Simulation summary

When a neutral silver self-interstitial (Ag_i) in BiCu2AgF8 (I422, no. 97) (24-atom cell) is calculated with HSE06 (remark: doubtful), the calculated largest eigenvalue gap in the neighborhood of the Fermi level is 3.045 eV.
We ran r²SCAN+D3(BJ) on MgSrGe (Pnma, no. 62) and found that its calculated band gap E_g is 0.3 eV.
When a neutral gallium-site vacancy (V_Ga) (5-fold site) in Al4Ga3Ba (P4/mmm, no. 123) (32-atom cell, from the pure elements) is calculated with r²SCAN+SOC (remark: doubtful: it includes the strain energy of another functional's geometry), the defect formation energy is 1.6 eV.
We ran HSE06 on CuAg3Cd2Ge2S4Se4 (C2) and found that its density ρ is 5.189 g/cc, its mean distance to the closest neighbouring atom is 2.378 Å, its lattice parameter along the a axis is 8.220 Å, its cell parameter along the b axis is 11.62 Å, its length of lattice vector c is 8.054 Å and its β angle of the conventional unit cell is 90.28 °.
When rhenium incorporated on the bismuth sublattice (Re_Bi) in Bi2Ge3O9 (P63/m, no. 176) (1 in 4) is calculated with HSE06, the lattice parameter along the a axis is 6.915 Å, the length of lattice vector c is 9.959 Å, the average distance from the dopant site to its 3 nearest neighbors is 1.955 Å and the relative variation of the volume per atom is -4.349 %.
We ran BEEF-vdW on the (100) face of Au2GdSi2 (I4/mmm, no. 139) (8.5 Å film) (remark: doubtful: it includes the strain energy of another functional's geometry) and found that its surface energy is 1.1 J/m2.
When ordered PbSnSe0.5Te0.25S1.25 (Immm, no. 71) is calculated with r²SCAN, the density ρ is 6.642 g/cc, the mean distance to the closest neighbouring atom is 2.983 Å, the lattice parameter along the a axis is 8.503 Å, the cell parameter along the b axis is 8.509 Å, the length of lattice vector c is 12.09 Å and the avg. distance from Te to its 6 NNs is 3.075 Å.
When Co3RuSi8 (Fmmm, no. 69) is calculated with BEEF-vdW, the average DOS within approximately ±0.4 eV of the Fermi level is 0.441 states/eV per atom.
When a neutral tin-on-germanium antisite (Sn_Ge) (site 1 of 3) in Si6Ge5Sn (P-4m2, no. 115) (24-atom cell) is calculated with HSE06, the calculated largest eigenvalue gap in the neighborhood of the Fermi level is 0.690 eV and the calculated highest occupied to lowest unoccupied eigenvalue gap is 0.690 eV.
We ran HSE06+D3 on a two-dimensional crystal of AsSe2 (C2/m, no. 12) (5 layers) and found that its mean distance to the closest neighbouring atom is 2.360 Å, its thickness d from the bottommost to the topmost atom is 24.72 Å and its average interlayer distance d is 5.416 Å.
When a thin (100)-oriented layer of SnAgPd4 (about 8 Å thick (on the ordered crystal's own axes)) is calculated with HSE12 (remark: doubtful), the E_vac − E_F is 4.4 eV.
When the (001) surface of BaAgSn (P213) (7.3 Å film) is calculated with HISS, the ionization potential (IP) is 2.6 eV.
When a thin (110)-oriented layer of MnTa (about 13 Å thick, with Ru for the outermost Mn) is calculated with HSE12, the E_vac − E_F is 5.1 eV.
When nitrogen incorporated on the oxygen sublattice (N_O) (site 3 of 6) in α-CuI2O6 (1 in 24) is calculated with PBEsol+D3(BJ) (remark: doubtful: the run may have ended in a false, metastable or unconverged electronic or spin state), the net spin magnetic moment per cell is 1.001 Bohr magnetons and the maximum site-projected spin moment is 0.562 Bohr magnetons.
When tungsten incorporated on the titanium sublattice (W_Ti) (site 3 of 3) in PtTi3Si4 (Pm, no. 6) (1 in 12) is calculated with r²SCAN, the average DOS within approximately ±0.4 eV of the Fermi level is 0.547 states/eV per atom.
We ran PBEsol on Pd14CrV (P4/mmm, no. 123) (remark: doubtful) and found that its average DOS within approximately ±0.4 eV of the Fermi level is 1.223 states/eV per atom, its near-E_F spin polarization is 8.71 % and its maximum site-projected spin moment is 2.602 Bohr magnetons.
When the (11-20) face of SnFeLa2O6 (R-3, no. 148) (11.6 Å film) is calculated with HSE06 (remark: not the ground state), the maximum site-projected spin moment is 4.082 Bohr magnetons.
When the (110) face of ZnPdZrMg (F-43m, no. 216) (4.6 Å film) is calculated with PBEsol, the average DOS within approximately ±0.2 eV of the Fermi level is 0.748 states/eV per atom.
We ran r²SCAN on the (010) surface of ScWN3 (P21/m) (5.2 Å film) and found that its surface energy is 1.7 J/m2.
When the (11-20) surface of InBiTe2 (R3m) (11.0 Å film) is calculated with r²SCAN, the surface energy is 0.3 J/m2.
We ran r²SCAN on Ca2LiNSe (P4/mmm, no. 123) and found that its calculated largest eigenvalue gap in the neighborhood of the Fermi level is 1.199 eV and its calculated highest occupied to lowest unoccupied eigenvalue gap is 1.199 eV.
When the (001) face of Zr3Sc2C4 (C2/m, no. 12) (14.1 Å film) is calculated with PET-OMat-S (machine-learned potential), the surface energy is 1.1 J/m2.
We ran PBEsol+DMFT on iron incorporated on the molybdenum sublattice (Fe_Mo) in AlCoMoTi (F-43m, no. 216) (1 in 8) and found that its max. long-lived d moment (PM state) is 2.207 Bohr magnetons and its largest instantaneous d-shell moment m_inst is 2.526 Bohr magnetons.
We ran LDA on the (010) face of GaInAuCa (Cmc21, no. 36) (10.5 Å film) and found that its E_vac − E_F is 3.0 eV.
When lithium incorporated on the aluminum sublattice (Li_Al) in B2 AlRh (1 in 16) is calculated with optB88-vdW, the average DOS within approximately ±0.4 eV of the Fermi level is 0.203 states/eV per atom.
We ran PBEsol+D3 on a two-dimensional crystal of SnAs (R3m, no. 160) (1 layer) (remark: doubtful: it includes the strain energy of another functional's geometry) and found that its E_f is 0.1 eV atom⁻¹.
When a neutral Sn vacancy in Pd9AuSn2 (P4/mmm) (24-atom cell, from the pure elements) is calculated with HSE06 (remark: doubtful: it includes the strain energy of another functional's geometry), the defect formation energy is 4.0 eV.
We ran r²SCAN on rhodium incorporated on the germanium sublattice (Rh_Ge) in rutile GeO2 (1 in 8) (remark: doubtful: differences from other cells or methods may come from unequal k-meshes, smearings or other settings) and found that its maximum site-projected spin moment is 0.555 Bohr magnetons.
We ran PBEsol on a neutral sulfur-site vacancy (V_S) (next to 3 Zn) in a sheet of In2ZnS4 (28-atom cell) (remark: doubtful) and found that its E_vac − E_F is 4.8 eV.
When aluminum incorporated on the lead sublattice (Al_Pb) (site 2 of 2) in HgSn2Pb3Se6 (P-1, no. 2) (1 in 9) is calculated with rev-vdW-DF2 (remark: doubtful: it includes the strain energy of another functional's geometry), the substitution energy is -0.3 eV.
When the (110) face of MgCa4 (I4/m, no. 87) (20.3 Å film) is calculated with MEAM (force field), the surface energy is 0.4 J/m2.
We ran TM on a neutral B vacancy in BaIr2B2 (I4/mmm) (25-atom cell, from the pure elements) (remark: doubtful: it includes the strain energy of another functional's geometry) and found that its defect formation energy is 2.2 eV.